First-principles data

- alpha-cristobalite SiO2 (101) surface carrying 4.9 × 10¹⁴ single silanols/cm², band of the O-H stretch of OH bonded to Y (one mode per cell) at the reacting site before the step Y-O-H* + HfCl4 → Y-O-HfCl3* + HCl (earlier: YCp3 binds at O-H and loses Cp as CpH, then H2O replaces the grafted group's Cp with OH, releasing CpH (twice)), computational cell 1.6 nm² in area: r2SCAN+rVV10 (remark: one OH had gained or lost an atom beforehand, which the equation doesn't show) mean length of the stretching bonds 0.954 Å
- C1 Mo1 (P-6m2, #187), Pt_C: optB86b-vdW on r2SCAN geometries (remark: not checked against measurements) solution energy (against bulk Pt and diamond) 6.93 eV
- Ge(110), with one H on each top Ge atom, etch step (*Ge)(*GeH)GeF2 + HF(g) + HF(g) → (*Ge)GeF3 + *GeH2 + HF(g) (HF breaking the Ge-Ge chain bond, with a second HF as the proton's relay; once the site has reacted with 1 HF), 1.36 nm² cell: r2SCAN+rVV10 (remark: its k-points omit Γ, so the gap may be too wide) lowest unoccupied level of the slab (after the step, with any gaseous product gone, relative to vacuum) -3.71 eV
- vacancy-compensated K-doped Pca2₁ Hf0.5Zr0.5O2, K on 6.25% of cation sites and vacancies on 4.69% of O sites, zero stress, single Hf15Zr15K2O61 SQS, single domain, axis 1 ∥ long axis, axis 3 ∥ P (fluorite reference): r2SCAN+rVV10 (remark: a more distorted form of the stress-free polar phase is lower) clamped-ion piezoelectric constant e33 0.51 C/m², internal-strain part of the piezoelectric constant e33 -1.70 C/m², clamped-ion elastic constant C33 399 GPa
- CO2* → CO* + O* on Ir(211) precovered with 5.5 O/nm², slab area 1.09 × 10⁻¹⁴ cm² per cell: harmonic transition-state theory on optB88-vdW//rev-vdW-DF2 (remark: the same calculation in rev-vdW-DF2 missed its lab check on clean surfaces' barriers) log10 of the forward rate constant in s⁻¹ (200 °C) 1.5, log10 of the forward rate constant in s⁻¹ (300 °C) 3.0, log10 of the forward rate constant in s⁻¹ (400 °C) 4.1, log10 of the backward rate constant in s⁻¹ (300 °C, per site at unit coverages) 5.1, log10 of the reaction probability per collision from the gas (300 °C, if the layer doesn't block it) -8.1
- single Rh_Si substitution 2.7 Å below the Si-terminated (10-11) surface of hexagonal MoSi2: BEEF-vdW on rescaled rev-vdW-DF2 geometries (remark: the same calculation in rev-vdW-DF2 missed its lab check on pure metals) substitution energy (Rh taken from solid Rh, Si returned to solid Si) 0.94 eV, segregation energy (from the like site 4.5 Å deep, negative if this site is favored) -0.53 eV
- O_i near the interfaces of the Hf0.5Zr0.5O2/SiO2/Si(001) stack, 0.1 Å into the Si from interface 4, the lower (001) face of Si against SiO2, bonded to 2 Si at charge 0, bonded to 2 Si at charge -2, Fermi level at the VBM of Si, against O2 molecules: r2SCAN (remark: one site in one model; not converged with the cell's size; its depth differs with its charge; not checked against measurements) formation energy (charge -2) -0.93 eV
- non-crystalline In–Ga–Zn oxide with [In]:[Ga]:[Zn] = 1:3:2, In atom (bonded to 6 O; 3.93 Å from the defect) at interstitial H (charge -1; as H on metal; nearest metals Zn at 1.8 Å, In at 2.0 Å, Zn at 2.0 Å, Ga at 3.1 Å and Zn at 3.6 Å): r2SCAN (remark: such values missed their lab check, which had only other elements; a learned potential made the glass; usually not the lowest form at this charge; includes a lasting rearrangement of the glass) quadrupole coupling C_Q of ¹¹⁵In 210 MHz, field-gradient asymmetry η 0.76
- β-Si3N4(0001) with NH2 and NH coverages of 6.0 and 6.0 nm⁻², band of the Si-N stretch of NH2 bonded to Si (mixed with the motion of the slab's own bonds; the lower in wavenumber of 2 such; one mode per cell) at the reacting site after the step Ru(dmbd)(CO)3 → Ru(dmbd)(CO)2* + CO (dmbd = 2,3-dimethylbutadiene), computational cell 1.5 nm² in area: r2SCAN+rVV10 (remark: not checked against measurements; the product may have lower forms) infrared intensity (per cell, field normal to the surface) 19 km/mol
- amorphous InGaO_x (In/Ga = 1/1), O atom (of a hydroxyl; neighbours In at 2.14 Å (which has 5 O), In at 2.19 Å (5 O), In at 2.34 Å (5 O); H at 1.020 Å; 1.02 Å from the defect) at interstitial H (charge -1; as a hydroxyl; nearest metals Ga at 2.5 Å, In at 2.5 Å, In at 2.7 Å, In at 2.7 Å and In at 2.8 Å): HSE06 on r2SCAN geometries (remark: such values missed their lab check; a learned potential made the glass; it may ionize in a larger cell; metals trap two of the electrons, and in HSE06 such forms are almost never as stable as charge +1; includes a lasting rearrangement of the glass; the sign means little, as η is near 1) quadrupole coupling C_Q of ¹⁷O 3.10 MHz, field-gradient asymmetry η 1
- non-crystalline In–Ga–Zn oxide with [In]:[Ga]:[Zn] = 4:1:1, Ga atom (bonded to 4 O; 2.78 Å from the defect) at interstitial H (charge -1; as H on metal; nearest metals Zn at 1.7 Å, In at 1.8 Å, Ga at 2.8 Å, In at 3.3 Å and In at 3.4 Å): LAK on r2SCAN geometries (remark: such values missed their lab check; a learned potential made the glass; usually not the lowest form at this charge) quadrupole coupling C_Q of ⁷¹Ga 10.9 MHz
- fluorinated α-Al2O3(0001) with 10.2×10¹⁴ F/cm², ligand transfer F* + GeCl4 → Cl* + GeFCl3, which hands Cl to a top Al atom (originally bonded to 2 O and 2 F), periodic surface cell, 1.37 nm² in area: transition-state theory on rev-vdW-DF2//r2SCAN+rVV10 (remark: r2SCAN+rVV10 missed its lab check on barriers; the products lie above the transition state; the starting site has a lower form) log10 of the rate of crossing the barrier in s⁻¹ (from the gas at 1 Torr, per free site, 150 °C) -1.3, log10 of the rate of crossing the barrier in s⁻¹ (from the gas at 1 Torr, per free site, 250 °C) -0.9, log10 of the rate of crossing the barrier in s⁻¹ (from the gas at 1 Torr, per free site, 350 °C) -0.6, log10 of the rate constant of crossing the barrier in s⁻¹ (from the adsorbed state, 150 °C) 7.3, log10 of the rate constant of crossing the barrier in s⁻¹ (from the adsorbed state, 250 °C) 8.2, log10 of the rate constant of crossing the barrier in s⁻¹ (from the adsorbed state, 350 °C) 8.9